crystal	symmetry	system	theory	result
zinc-blende MnN	-	O replacing N, 1 in every 16 substituted	DFT-PBEsol	unit cell dimension a 4.237 Å; ⟨dNN⟩ (dopant site, 4-fold coordination) 1.949 Å; volume change per atom 2.211 %
NbLiSO	Pmm2, no. 25	-	DFT-PBE	unit cell dimension a 3.218 Å; lattice parameter b 3.713 Å; lattice constant c 5.153 Å
BiSb3Se3Te3	Cm	-	PBE+D3(BJ)	unit cell dimension a 7.230 Å; lattice parameter b 4.174 Å; lattice constant c 19.53 Å
SrCdAlSi2	P3m1	-	DFT-PBE	unit cell dimension a 4.307 Å; lattice constant c 7.565 Å; calculated density 3.869 g/cm³; average nearest-neighbour interatomic distance 2.730 Å; shortest interatomic distance d_min 2.603 Å
AlGaSb₂	Cm, no. 8	Si replacing Sb (site 1 of 8), x_Si = 12.5%	DFT-r2SCAN	unit cell dimension a 14.29 Å; lattice parameter b 4.299 Å; lattice constant c 14.96 Å; ⟨dNN⟩ (dopant site, 4-fold coordination) 2.456 Å; volume change per atom -3.216 %
MoSe₂	-	two-dimensional (2D) nanosheet	DFT-PBEsol	unit cell dimension a 3.267 Å; thickness between the outermost atoms 3.326 Å
TeSe₅	P1, no. 1	Sb replacing Se (site 1 of 5), x_Sb = 4%	DFT-PBEsol	unit cell dimension a 4.106 Å; lattice parameter b 6.565 Å; lattice constant c 6.644 Å; ⟨dNN⟩ (dopant site, 2-fold coordination) 2.696 Å; volume change per atom -0.126 %
Ti₃N₂O₃	Cm, no. 8	Nb replacing Ti (site 5 of 6), x_Nb = 16.7%	DFT-r2SCAN	unit cell dimension a 9.684 Å; lattice parameter b 3.886 Å; lattice constant c 9.935 Å; ⟨dNN⟩ (dopant site, 6-fold coordination) 2.040 Å; volume change per atom 2.151 %
SnTaSe₄	P3̄m1, no. 164	In replacing Ta, 1 in every 4 substituted	PBE+D3(BJ)	unit cell dimension a 3.739 Å; lattice constant c 11.98 Å; ⟨dNN⟩ (dopant site, 6-fold coordination) 2.748 Å; volume change per atom 3.829 %
MgZnO2	Pmn21	-	DFT-PBE	unit cell dimension a 3.301 Å; lattice parameter b 5.672 Å; lattice constant c 5.241 Å
alpha-Sn	-	substitutional P dopant, 1 in every 32 substituted	DFT-r2SCAN	unit cell dimension a 6.546 Å; ⟨dNN⟩ (dopant site, 4-fold coordination) 2.673 Å; volume change per atom -0.982 %
RuAl	P4/mmm	In substituting for Al, under -2.4% of biaxial strain in the (001) plane, 1 in 16	DFT-PBEsol	unit cell dimension a 2.905 Å; lattice constant c 3.085 Å; ⟨dNN⟩ (dopant site, 8-fold coordination) 2.621 Å; volume change per atom 1.158 %